{"formula": "IrAl3", "sg": "P63/mmc", "case": "Co replacing Al (Co_Al) (11-fold site), dopant: Co, 4.17%", "xc": "r2SCAN-L", "average DOS within approximately ±0.4 eV of the Fermi level [states/eV per atom]": 0.215}
{"formula": "In6NPSb4", "sg": "Pmm2", "xc": "SCAN+rVV10", "average DOS within approximately ±0.4 eV of the Fermi level [states/eV per atom]": 0.107}
{"formula": "Zr2Ti4NbN7", "sg": "R-3m", "xc": "vdW-DF-cx", "average DOS within approximately ±0.4 eV of the Fermi level [states/eV per atom]": 0.407}
{"formula": "IrPt7", "sg": "Fm-3m", "case": "neutral Pt monovacancy (V_Pt) (next to 12 Pt), cell size N_atoms = 32", "xc": "HSE06 hybrid DFT", "average DOS within approximately ±0.4 eV of the Fermi level [states/eV per atom]": 1.089}
{"formula": "Ba2TiRuO6", "sg": "I4/mmm", "case": "Sr substituting for Ba, 1 in 6", "xc": "r2SCAN meta-GGA", "average DOS within approximately ±0.4 eV of the Fermi level [states/eV per atom]": 0.222, "spin polarization P close to the Fermi level [%]": -97.96, "total magnetic moment per cell [Bohr magnetons]": 6, "largest atomic spin magnetic moment [Bohr magnetons]": 1.248}
{"formula": "Mg3Ni2In2", "sg": "R-3m", "case": "neutral Ni-on-Mg antisite defect (Ni_Mg) (14-fold site), cell size N_atoms = 28", "xc": "HSE06 hybrid DFT", "average DOS within approximately ±0.4 eV of the Fermi level [states/eV per atom]": 0.275}
{"formula": "Sc4CN", "sg": "P2/m", "case": "neutral Sc monovacancy (V_Sc) (next to 1 C and 2 N), cell size N_atoms = 24", "xc": "HSE06 hybrid DFT", "average DOS within approximately ±0.4 eV of the Fermi level [states/eV per atom]": 0.494}
{"formula": "InBiO2", "sg": "R-3m", "xc": "HSE03", "average DOS within approximately ±0.4 eV of the Fermi level [states/eV per atom]": 0.118}